Simulation summary

With r2SCAN+rVV10, we obtain for V$_2$OTe$_2$ (I4/mmm, no. 139) a largest local moment of 1.28 Bohr magnetons, a net magnetization of 0.00 T, a magnitude of the spin polarisation P at the Fermi energy of 0.00 % and a ferromagnetic stabilization energy relative to the lowest competing magnetic order of -60 meV per magnetic atom.
Calculations on La$_2$CoTiS$_5$ (Pnma, no. 62) with r2SCAN+rVV10 yield a largest local moment of 1.53 Bohr magnetons and a net magnetization of 0.00 T.
With r²SCAN, we obtain for GeRu2O6 (P-421m) a largest local moment of 0.94 Bohr magnetons, a net magnetization of 0.00 T and a magnitude of the spin polarisation P at the Fermi energy of 0.00 %.
With r2SCAN+U, we obtain for ZnFeF$_5$ (P$\bar{1}$, no. 2) a largest local moment of 4.08 Bohr magnetons, a net magnetization of 0.00 T and a ferromagnetic stabilization energy relative to the lowest competing magnetic order of -32.5 meV per magnetic atom.
Calculations on Th$_3$Mn$_3$Fe$_8$B$_4$ (P6/mmm, no. 191) with r²SCAN (remark: the magnetic order is undecided) yield a largest local moment of 2.74 Bohr magnetons, a net magnetization of 1.11 T, a magnitude of the spin polarisation P at the Fermi energy of 77 % and a ferromagnetic stabilization energy relative to the lowest competing magnetic order of 1 meV per magnetic atom.
With r2SCAN+rVV10, we obtain for AuVSe$_3$ (P$\bar{3}$m1, no. 164) (remark: the magnetic order is undecided) a largest local moment of 1.18 Bohr magnetons, a net magnetization of 0.00 T, a magnitude of the spin polarisation P at the Fermi energy of 0.00 % and a ferromagnetic stabilization energy relative to the lowest competing magnetic order of 0.0 meV per magnetic atom.
Calculations on Ca$_2$Mg$_4$NiS$_7$ (R$\bar{3}$m, no. 166) with r²SCAN yield a largest local moment of 1.49 Bohr magnetons, a net magnetization of 0.00 T and a ferromagnetic stabilization energy relative to the lowest competing magnetic order of -2 meV per magnetic atom.
With r²SCAN, we obtain for TiIn2Sn (P2/m) a largest local moment of 0.81 Bohr magnetons, a net magnetization of 0.00 T, a magnitude of the spin polarisation P at the Fermi energy of 0.00 % and a ferromagnetic stabilization energy relative to the lowest competing magnetic order of -19 meV per magnetic atom.
Calculations on BiFe12O19 (Cmcm) with r2SCAN+U yield a largest local moment of 3.93 Bohr magnetons, a net magnetization of 0.63 T and a ferromagnetic stabilization energy relative to the lowest competing magnetic order of -210 meV per magnetic atom.
Calculations on Ca$_3$Ti$_2$VN$_6$ (P$\bar{3}$m1, no. 164) with r²SCAN (remark: the magnetic order is undecided) yield a largest local moment of 0.88 Bohr magnetons, a net magnetization of 0.09 T, a magnitude of the spin polarisation P at the Fermi energy of 84 % and a ferromagnetic stabilization energy relative to the lowest competing magnetic order of 0.0 meV per magnetic atom.
With r2SCAN+U, we obtain for MnInBO5 (C2/c) a largest local moment of 2.49 Bohr magnetons, a net magnetization of 0.00 T and a ferromagnetic stabilization energy relative to the lowest competing magnetic order of -26 meV per magnetic atom.
With r2SCAN+U+rVV10, we obtain for YCoTiI$_7$ (P$\bar{1}$, no. 2) (remark: the magnetic order is undecided) a largest local moment of 2.59 Bohr magnetons, a net magnetization of 0.03 T and a ferromagnetic stabilization energy relative to the lowest competing magnetic order of -22 meV per magnetic atom.
With r2SCAN+U, we obtain for Fe3RhO6 (Ia-3) a largest local moment of 3.93 Bohr magnetons, a net magnetization of 0.00 T and a ferromagnetic stabilization energy relative to the lowest competing magnetic order of -101 meV per magnetic atom.
Calculations on SrGe$_2$VO$_6$ (Pbcn, no. 60) with r2SCAN+U yield a largest local moment of 2.25 Bohr magnetons, a net magnetization of 0.00 T and a ferromagnetic stabilization energy relative to the lowest competing magnetic order of -40 meV per magnetic atom.
With r2SCAN+U, we obtain for NiIn$_2$O$_4$ (Imma, no. 74) a largest local moment of 1.71 Bohr magnetons, a net magnetization of 0.00 T and a ferromagnetic stabilization energy relative to the lowest competing magnetic order of -6 meV per magnetic atom.
With r²SCAN, we obtain for CaPd$_5$C$_3$ (P2$_1$/c, no. 14) (remark: the magnetic order is undecided) a largest local moment of 0.34 Bohr magnetons, a net magnetization of 0.06 T, a magnitude of the spin polarisation P at the Fermi energy of 41 % and a ferromagnetic stabilization energy relative to the lowest competing magnetic order of 0.0 meV per magnetic atom.
Calculations on MnZrO3 (R3c) with r2SCAN+U yield a largest local moment of 4.17 Bohr magnetons, a net magnetization of 0.00 T and a ferromagnetic stabilization energy relative to the lowest competing magnetic order of -28 meV per magnetic atom.
Calculations on Cr(OH)Cl$_2$ (Fddd, no. 70) with r2SCAN+U yield a largest local moment of 2.43 Bohr magnetons, a net magnetization of 0.00 T and a ferromagnetic stabilization energy relative to the lowest competing magnetic order of -6 meV per magnetic atom.
Calculations on Ti$_2$GeO$_3$ (Pmc2$_1$, no. 26) with r2SCAN+U yield a largest local moment of 0.65 Bohr magnetons and a net magnetization of 0.00 T.
Calculations on Mn$_8$Si (I4/mmm, no. 139) with r²SCAN yield a largest local moment of 3.46 Bohr magnetons, a net magnetization of 0.00 T and a magnitude of the spin polarisation P at the Fermi energy of 0.00 %.
With r²SCAN, we obtain for CrMn4C2 (C2/c) a largest local moment of 3.01 Bohr magnetons, a net magnetization of 0.18 T and a magnitude of the spin polarisation P at the Fermi energy of 17 %.
With r²SCAN, we obtain for TiCoPd$_2$ (P4/mmm, no. 123) a largest local moment of 1.44 Bohr magnetons, a net magnetization of 0.17 T, a magnitude of the spin polarisation P at the Fermi energy of 78 % and a ferromagnetic stabilization energy relative to the lowest competing magnetic order of 13 meV per magnetic atom.
Calculations on MnSb$_2$Se$_5$ (Cc, no. 9) with r2SCAN+rVV10 yield a largest local moment of 3.54 Bohr magnetons, a net magnetization of 0.17 T, a magnitude of the spin polarisation P at the Fermi energy of 54 % and a ferromagnetic stabilization energy relative to the lowest competing magnetic order of 17 meV per magnetic atom.
With r²SCAN, we obtain for La$_2$HfO$_4$ (Cm, no. 8) (remark: the magnetic order is undecided) a largest local moment of 0.16 Bohr magnetons and a net magnetization of 0.02 T.
Calculations on Sr2Fe3O6Te (I4/mmm) with r²SCAN yield a largest local moment of 3.47 Bohr magnetons, a net magnetization of 0.00 T and a ferromagnetic stabilization energy relative to the lowest competing magnetic order of -485 meV per magnetic atom.
Calculations on Cu$_2$Be$_2$O$_5$ (P1, no. 1) with r²SCAN yield a largest local moment of 0.64 Bohr magnetons, a net magnetization of 0.00 T, a magnitude of the spin polarisation P at the Fermi energy of 0.00 % and a ferromagnetic stabilization energy relative to the lowest competing magnetic order of -49 meV per magnetic atom.
With r²SCAN, we obtain for Y7B (C2/m) (remark: the magnetic order is undecided) a largest local moment of 0.45 Bohr magnetons, a net magnetization of 0.19 T, a magnitude of the spin polarisation P at the Fermi energy of 8 % and a ferromagnetic stabilization energy relative to the lowest competing magnetic order of -1 meV per magnetic atom.
Calculations on Y4AgGa3 (P-1) with r²SCAN (remark: the magnetic order is undecided) yield a largest local moment of 0.12 Bohr magnetons, a net magnetization of 0.06 T and a magnitude of the spin polarisation P at the Fermi energy of 28 %.
With r²SCAN, we obtain for Ti2FePd (Fm-3m) a largest local moment of 2.13 Bohr magnetons, a net magnetization of 0.02 T, a magnitude of the spin polarisation P at the Fermi energy of 45 % and a ferromagnetic stabilization energy relative to the lowest competing magnetic order of 91 meV per magnetic atom.
Calculations on FeTa$_2$Te$_6$ (P4/mmm, no. 123) with r2SCAN+rVV10 (remark: the magnetic order is undecided) yield a largest local moment of 2.96 Bohr magnetons, a net magnetization of 0.16 T, a magnitude of the spin polarisation P at the Fermi energy of 11 % and a ferromagnetic stabilization energy relative to the lowest competing magnetic order of 0.0 meV per magnetic atom.
With r2SCAN+U, we obtain for CoPtGa$_2$O$_6$ (P$\bar{1}$, no. 2) a largest local moment of 2.45 Bohr magnetons, a net magnetization of 0.00 T and a ferromagnetic stabilization energy relative to the lowest competing magnetic order of -5 meV per magnetic atom.
With r²SCAN, we obtain for CsMgMnBi$_2$ (P4$_2$/mmc, no. 131) a largest local moment of 4.32 Bohr magnetons, a net magnetization of 0.27 T, a magnitude of the spin polarisation P at the Fermi energy of 100 % and a ferromagnetic stabilization energy relative to the lowest competing magnetic order of 45 meV per magnetic atom.